DFT results

Calculations on the reaction O-H* + GeH4 → O-GeH3* + H2 on amorphous SiO₂ with 4.1 OH/nm² (1.45 nm² cell) with optB88-vdW//r²SCAN+rVV10 (remark: r2SCAN+rVV10 missed its lab check on barriers; one patch of a glass that a learned potential made; the adsorbed and transition states count from slightly different forms of the surface; the slab has a lower form) yield an activation barrier from the adsorbed state of 1.61 eV.
Calculations on the reaction GeH4(g) → GeH3* + H* (dissociative adsorption) at the two atoms of one dimer (bare Ge and bare Ge) on adsorbate-free Ge(001)-(2×1) strained biaxially by +1.5% in the surface plane (2.64 nm² cell) with HSE06-D3(BJ)//r²SCAN+rVV10 (remark: r2SCAN+rVV10 missed its lab check on barriers) yield an activation energy from the adsorbed state of 0.68 eV, a relative energy of the transition state (zero = separated reactants) of 0.18 eV, a reverse barrier of 1.92 eV and an overall energy barrier (largest rise from any state to a later one) of 0.68 eV.
With HSE06-D3(BJ)//r²SCAN+rVV10 with a CCSD(T) cluster correction, we obtain for the reaction N-SiH2(NEt2)* + NH2 → N-SiH(NEt2)* + NH3 (hydrogen abstraction by a radical; following N-H* + SiH2(NEt2)2 → N-SiH2(NEt2)* + HNEt2; the grafted Si is bonded to one NH of the surface) on β-Si3N4(0001) with 6.0 NH2 and 6.0 NH per nm² (1.50 nm² cell) (remark: not checked against measurements) an activation energy from the adsorbed state of 0.19 eV, a transition state energy ETS referenced to the non-interacting reactants of -0.02 eV, a reverse barrier from the adsorbed products of 1.03 eV and a largest energy rise from any state to any later state along the reaction coordinate, including product desorption of 0.29 eV.
Calculations on the reaction AsH3(g) → AsH2* + H* (dissociative adsorption) at the two atoms of one dimer (bare Si and bare Si) on clean 2×1-reconstructed Si(001) surface with one Ga atom at the nearest like surface site to which the reaction site is not bonded (2.36 nm² cell) with rev-vdW-DF2//r²SCAN+rVV10 (remark: r2SCAN+rVV10 missed its lab check on barriers) yield an activation energy from the adsorbed state of 0.52 eV, a relative energy of the transition state (zero = separated reactants) of -0.22 eV and a reverse barrier of 2.05 eV.
Calculations on the etch step (*Si)GeH2Cl + HCl(g) → *SiH + GeH2Cl2(g) (HCl breaking the last Ge-Si back bond) on H-covered Si(111) with one adatom bound to each topmost Si (1.15 nm² cell) with HSE06-D3(BJ)//r²SCAN+rVV10 with a ωB97M-V cluster correction (remark: r2SCAN+rVV10 missed its lab check on barriers) yield an activation energy from the adsorbed state of 2.05 eV, a transition state energy ETS referenced to the free reactants of 1.80 eV and a reverse barrier from the adsorbed products of 2.18 eV.
With HSE06-D3(BJ)//r²SCAN+rVV10, we obtain for the reaction O-H* + Ru(EtCp)(dmpd) → O-Ru(EtCp)* + Hdmpd (Ru(EtCp)(dmpd) = (2,4-dimethylpentadienyl)(ethylcyclopentadienyl)ruthenium) on Cu₂O(100) with 5.6 bridging OH/nm² (model of native copper oxide) (1.43 nm² cell) (remark: r2SCAN+rVV10 missed its lab check on barriers; crowded by its periodic images; the saddle may be that of another motion) an activation barrier from the adsorbed state of 1.44 eV.
Calculations on the etch step (*Si)2SiF2 + HF(g) → (*Si)SiF3 + *SiH (HF breaking the Si-Si back bond; once the site has reacted with 1 F2) on Si0.5Ge0.5(100)-(2×1), with one F on each dimer atom (at the Si that starts bonded to F at 1.59, F at 1.59, Si at 2.33 and Si at 2.34 Å, whose 2.34 Å bond breaks, 1.22 nm² cell) with rev-vdW-DF2//r²SCAN+rVV10 (remark: r2SCAN+rVV10 missed its lab check on barriers; one random arrangement of the alloy) yield an activation energy from the adsorbed state of 1.50 eV, a transition state energy ETS referenced to the free reactants of 1.05 eV and a reverse barrier of 2.15 eV.
Calculations on the reaction CH3* + H* → CH4(g) (recombinative desorption) at two neighbouring top atoms (B-CH3 and Ga-H) on otherwise H-terminated GaN(0001) (H on three top atoms in four, 1.05 nm² cell) with ωB97M-V//r²SCAN+rVV10 (remark: r2SCAN+rVV10 missed its lab check on barriers) yield a ΔE‡ (from an intermediate) of 2.72 eV and a backward barrier from an intermediate of 2.69 eV.
With RPBE//r²SCAN+rVV10, we obtain for the reaction SiH2Cl2(g) + H* → SiH2Cl* + HCl(g) (exchange with a surface group; the two bonds swap partners) at a surface Si atom on H-covered (0001) surface of 4H-SiC (0.98 nm² cell) (remark: not checked against measurements) an activation energy from the adsorbed state of 3.41 eV, a relative energy of the transition state (zero = separated reactants) of 3.52 eV, a reverse barrier from the adsorbed products of 2.08 eV and an overall barrier height, largest energy difference between any state and a later, higher one, counting desorption of 3.52 eV.
With rev-vdW-DF2//r²SCAN+rVV10, we obtain for the reaction Ru(chd)(CO)3 → RuC9H8O3* (in which its Ru-C bond parts; Ru(chd)(CO)3 = tricarbonyl(1,3-cyclohexadiene)ruthenium) on clean Pt(111) surface (1.07 nm² cell) (remark: r2SCAN+rVV10 missed its lab check on barriers; its electronic state is in doubt; the adsorbed molecule has a nearly broken bond; the saddle may be that of another motion) an activation barrier from the adsorbed state of 2.03 eV.
Calculations on the reaction Sc-O + H2O → Sc-OH + H-O of one molecule with one Sc-O bond in amorphous Sc2O3 (at one 2.31 Å bond picked as typical, with the attacked Sc bonded to 7 O, and the leaving O to 4 Sc at angles of 90°, 100° and 132° to the bond) with r²SCAN on r²SCAN+rVV10 geometries (remark: barely checked against measurements; a learned potential made the glass; other bonds change too; probably about 0.2 eV too low, to judge by coupled cluster on molecules; the search is unsure in glasses with a metal; includes the molecule's move from another atom, where it may react more easily; a higher saddle may lie on the way) yield an Ea (from the molecule's lowest state next to the bond) of 0.81 eV.
With r²SCAN+rVV10, we obtain for the reaction O-H* + MoO2Br2 → O-MoOBr2(OH)* on amorphous Ta₂O₅ with 4.7 OH/nm² (1.27 nm² cell) (remark: this method missed its lab check on barriers; a higher saddle may lie on the way; includes a surface proton's move; one patch of a glass that a learned potential made; other bonds change too; the slab has a lower form) an activation barrier from the adsorbed state of 0.18 eV.
Calculations on the reaction In(CH3)2* → InCH3* + CH3* (decomposition of an adsorbed fragment; the group's CH3 moves to a surface Ga atom that is three or more bonds from its site, and its In atom bonds to a surface N atom that is two bonds from its site) at two bonded surface atoms (Ga-H and N-In(CH3)2) on otherwise clean GaN(10-10) (1.32 nm² cell) with rev-vdW-DF2//r²SCAN+rVV10 (remark: r2SCAN+rVV10 missed its lab check on barriers; the surface rearranged as it relaxed) yield an energy barrier of 0.18 eV and a reverse barrier of 0.45 eV.
With RPBE//r²SCAN+rVV10, we obtain for the reaction BH3(g) → BH2* + H* (dissociative adsorption; BH2 goes to the B atom and H to the Ge atom) at the two atoms of one dimer (bare Ge and bare B) on clean Ge(001)-(2×1) (2.56 nm² cell) (remark: r2SCAN+rVV10 missed its lab check on barriers; a higher saddle may lie on the way; a lower path may exist; the saddle covers only a later part of the step) an activation energy from the adsorbed state of 0.65 eV, a relative energy of the transition state (zero = separated reactants) of -0.93 eV and a reverse barrier of 0.14 eV.
With HSE06-D3(BJ)//r²SCAN+rVV10, we obtain for the reaction SiHCl3(g) → SiHCl2* + Cl* (dissociative adsorption; SiHCl2 goes to the Sn atom and Cl to the Si atom) at the two atoms of one dimer (bare Si and bare Sn) on Si(001)-(2×1):H surface, apart from the reacting sites (2.36 nm² cell) (remark: r2SCAN+rVV10 missed its lab check on barriers) an activation energy from the adsorbed state of 0.48 eV, a relative energy of the transition state (zero = separated reactants) of -0.07 eV, a reverse barrier of 2.00 eV and an overall energy barrier (largest rise from any state to a later one) of 0.48 eV.
With rev-vdW-DF2//r²SCAN+rVV10, we obtain for the reaction As (second layer) + Si (top layer) → As (top layer) + Si (second layer) (direct exchange between the top two layers; the two bonded atoms swap places directly, with no adatom or vacancy to help) on adsorbate-free Si(001)-(2×1) strained biaxially by −1.5% in the surface plane (2.29 nm² cell) (remark: not checked against measurements) an energy barrier of 0.89 eV and a reverse barrier of 1.82 eV.